{"compound": "trigonal SnLi2Br6", "space_group": "P-31m", "method": "r²SCAN+D3(BJ)", "remark": "without LO-TO splitting", "ω_max(Γ) [cm-1]": 288}
{"compound": "monoclinic ordered MoSe0.75Te1.25", "space_group": "Cm", "method": "HSE", "calculated band-gap energy [eV]": 1.15}
{"compound": "tetragonal Al3NiAg2Mo2", "space_group": "P4mm", "method": "r²SCAN", "mass density [g cm⁻³]": 7.558, "mean nearest-neighbour distance [Å]": 2.668, "lattice parameter along the a axis [Å]": 3.772, "lattice constant c [Å]": 8.450, "⟨d_NN⟩ (Ni site, 12-fold coordination) [Å]": 2.743}
{"compound": "rhombohedral Ni3PtCa2", "space_group": "R-3m", "method": "GGA-PBEsol", "remark": "without LO-TO splitting", "ω_max(Γ) [cm-1]": 253}
{"compound": "tetragonal V5Se2", "space_group": "I4/mmm", "method": "rVV10", "cell volume per atom [Å³/atom]": 16.0}
{"compound": "LaAsO3", "space_group": "R3m", "method": "LDA", "remark": "doubtful: it relaxed to a cell whose proportions differ from the given one's by over 8%", "bulk modulus [GPa]": 48}
{"compound": "orthorhombic CsAsS3", "space_group": "Immm", "method": "PET-MAD-S 1.6 (machine-learned potential)", "cell volume per atom [Å³/atom]": 32.2}
{"compound": "CsNaZnS2", "space_group": "C2/c", "system": "+3% uniaxial strain along [100]", "method": "MACE-MPA-0+D3(BJ) (machine-learned potential)", "cell volume per atom [Å³/atom]": 26.0}
{"compound": "tetragonal GaPt6Ge", "space_group": "I-42m", "system": "(001) biaxial strain, ε = +1.6%", "method": "TM", "calculated band-gap energy [eV]": 0.00}
{"compound": "tetragonal AlNaSiSe4", "space_group": "I-4", "system": "using the AgAlSiSe4 cell parameters", "method": "DSH+SOC", "calculated minimum direct band gap [eV]": 4.410}
{"compound": "trigonal IrNaS2", "space_group": "P-3m1", "method": "HSE", "single-crystal elastic constant C33 [GPa]": 102.8, "single-crystal elastic constant C44 [GPa]": 28.10, "Voigt-Reuss-Hill Poisson ratio ν_VRH": 0.271, "v_L (polycrystal) [km/s]": 4.638, "shear sound speed (polycrystalline) [km/s]": 2.600, "Debye temperature from elastic constants [K]": 329.4}
{"compound": "monoclinic Sn4Ag2Co", "space_group": "C2/m", "method": "r²SCAN", "average DOS within approximately ±0.2 eV of the Fermi level [states/eV per atom]": 0.314, "Hill shear modulus [GPa]": 39.45, "Hill Young's modulus E_H [GPa]": 101.5, "Voigt-Reuss-Hill Poisson ratio ν_VRH": 0.287, "v_L (polycrystal) [km/s]": 3.966, "shear sound speed (polycrystalline) [km/s]": 2.169}
{"compound": "CoPd7", "space_group": "Fm-3m", "method": "PET-OMat-S (machine-learned potential)", "remark": "without LO-TO splitting", "ω_max(Γ) [cm-1]": 229}
{"compound": "SrCaPdNiAs4", "space_group": "P1", "method": "GGA-PBEsol", "average DOS within approximately ±0.4 eV of the Fermi level [states/eV per atom]": 0.372}
{"compound": "hexagonal CuLa3SiSe7", "space_group": "P63", "method": "GGA-PBEsol", "formation energy [eV per atom]": -1.47}
{"compound": "tetragonal Al2Zn5", "space_group": "I4/mmm", "system": "external pressure of 2.5 GPa", "method": "r²SCAN", "lattice parameter along the a axis [Å]": 3.461, "lattice constant c [Å]": 17.58, "mass density [g cm⁻³]": 6.005, "mean nearest-neighbour distance [Å]": 2.505, "⟨d_NN⟩ (Zn site, 14-fold coordination) [Å]": 2.919}